DFT results

crystal & system & functional & remark & result \\
\hline
the gas-phase dissociative electron attachment e⁻ + Si(CF3)Cl2 → Si(CF3)Cl + Cl⁻ & - & CCSD(T)//ωB97X-D3(BJ) & not checked against measurements & thermochemical reaction threshold ΔE(0 K) -0.37 eV \\
a-SiOC (9 at.% C, H-free, Si42C10O64 supercell) & reaction Si-O + NH3 → Si-NH2 + H-O of one molecule with one Si-O bond, attack on Si bonded to 4 O, cleaving one typical 1.61 Å bond to O that bridges 2 Si at 122° & rev-vdW-DF2 on r2SCAN+rVV10 geometries & barely checked against measurements; the glass is a bond-switching model; probably about 0.2 eV too low, to judge by coupled cluster on molecules & energy of the transition state with respect to the separated reactants (free molecule and glass) 1.52 eV; activation energy Ea from the lowest-energy pre-reaction state at the bond 1.88 eV \\
a-InGaZnO4 obtained at a quenching rate of 3 K ps⁻¹ & metal with a share of the trapped electrons at an O vacancy holding one H (charge -1; with two electrons trapped on metals) & LAK ΔSCF on r2SCAN geometries & not checked against measurements; a learned potential made the glass; without the cell's charged background, about 0.2 eV higher per unit of positive charge; some sites may ionize in a larger cell; some sites include a lasting rearrangement of the glass; most sites are probably less stable than at charge +1 & average In 3d binding energy shift for 16 sites occupied by In, with respect to the In average in the defect-free film -0.34 eV; In 3d BE shift vs. the defect-free film's In mean (lowest of 16 In sites) -0.60 eV; In 3d BE shift vs. the defect-free film's In mean (highest of 16 sites occupied by In) 0.02 eV; In 3d ⟨ΔEb⟩ over the 4 sites with bonds to 3 O (zero at the mean In binding energy of the film without defects) -0.24 eV; In 3d ⟨ΔEb⟩ over the 4 sites with bonds to 4 O (zero at the mean In binding energy of the film without defects) -0.43 eV; In 3d ⟨ΔEb⟩ over the 4 sites with bonds to 5 O (zero at the mean In binding energy of the film without defects) -0.50 eV \\
dissociation of Ta(NH3)F2* into Ta(NH3)F* and F* on N-terminated ε-TaN(10-11) & - & RPBE//rev-vdW-DF2 & - & Ea from the adsorbed reactant 0.84 eV \\